First-principles data

When a (100)-oriented film of Ti2RuSi2 (approximately 9 Å thick, indexed in the ordered unit cell, with Ta on the outermost Ti sites) is calculated with MS1, the workfunction is 4.35 eV.
When a Pt atom occupying a Cu lattice site (PtCu) in beta-PdCu (doped with 6.25% platinum) is calculated with DFT (r2SCAN), the density of states within about 0.4 eV of the Fermi energy is 0.927 states/eV per atom.
We ran hybrid DFT (HSE06) on a Cr atom occupying a Ta lattice site (CrTa) in 1T-tantalum disulphide (1 out of 9) and found that its density of states within about 0.4 eV of the Fermi energy is 0.333 states/eV per atom, its spin polarization P close to the Fermi level is -2.61 %, its total magnetic moment per cell is 2.478 μ_B and its maximum site-projected spin moment is 2.802 μ_B.
We ran HSE12 on the (010) laurionite-type BaHOCl surface (thickness t = 7.1 Å) and found that its calculated minimum direct band gap is 5.880 eV.
We ran DFT (PBEsol) on the (311) surface of Pd3In [Pm-3m] (7.2 Å film) and found that its specific surface energy is 1.64 J/m2.
We ran r2SCAN+D3(BJ)-ATM on the (11-20) cadmium metastannate surface [#161] (thickness t = 8.3 Å) (remark: doubtful: it includes the strain energy of another functional's geometry) and found that its specific surface energy is 1.49 J/m2.
We ran DFT-LDA on a Sr atom occupying a Mo lattice site (SrMo) in MoIr3 [#194] (1 out of 6) and found that its density of states within about 0.4 eV of the Fermi energy is 0.561 states/eV per atom.
We ran TASK on a 2D slab of WMo2S5Te (remark: doubtful) and found that its ionization potential (IP) is 5.18 eV.
We ran DFT (r2SCAN) on a vanadium atom occupying a Mg lattice site (4-fold site) in Mg3Nb6O11 [#164] (1 out of 6) and found that its energy of substitution is 2.07 eV.
We ran DFT (PBEsol) on the (110) surface of CsAlSe2 [Ama2] (11.0 Å film) (remark: doubtful: the cells may differ in a second way, such as a distortion that only some of them made, so their differences needn't come from the stated change) and found that its electron affinity is 2.84 eV.
When an Au atom occupying a Zn lattice site (AuZn) (site 3 of 5) in MgZn5S5Se [#6] (1 out of 20) is calculated with DD-r2SCANH, the calculated widest DOS gap near the Fermi level E_F is 2.236 eV, the total magnetic moment per cell is 1 μ_B and the maximum site-projected spin moment is 0.294 μ_B.
We ran DFT (r2SCAN) on MgCdZnSe3 [#8] and found that its lattice parameter along the a axis is 13.87 Å, its unit cell dimension b is 4.169 Å and its unit-cell parameter c is 5.930 Å.